DFT results

Within LAK on r²SCAN geometries, an In atom (bonded to 5 O; to 6 O without the defect; 3.17 Å from the defect) at an O vacancy holding one H (charge +1; as H on metal; the missing O was bonded to 3 In and 1 Zn; nearest metals Zn at 2.1 Å, In at 2.1 Å, In at 2.6 Å, In at 3.1 Å and In at 3.2 Å) in a-In-Zn-O (cation ratio In:Zn = 1:2) (remark: such values missed their lab check, which had only other elements; a learned potential made the glass) is found to have a C_Q(¹¹⁵In) of 260 MHz.
Within PBE0-D3(BJ)//ωB97X-D3(BJ), gaseous SiMe2(nBu) (name: butyldimethylsilicon) (remark: not checked against measurements) is found to have a vertical ionisation energy (VIE) of 7.05 eV, an ionization energy (adiabatic) of 5.74 eV, a vertical EA of 0.18 eV and an E(neutral) − E(anion) at the anion's equilibrium geometry of 1.34 eV.
Within harmonic transition-state theory on RPBE//rev-vdW-DF2, the reaction N2H4* + Cl* → NH2NH* + HCl* on Cu(111) (remark: a lower minimum than the products' lies just after the saddle) is found to have a log10 of the reverse reaction rate per site in s⁻¹ at unit coverages and 300 °C of 10.7.
Within r²SCAN+rVV10//rev-vdW-DF2, CH₃NH* → CH₂NH* + H* on the Si-terminated tetragonal MoSi₂(112) surface (remark: the same calculation in rev-vdW-DF2 missed its lab check) is found to have a forward barrier Ea,fwd, referenced to the adsorbed reactant of 1.29 eV.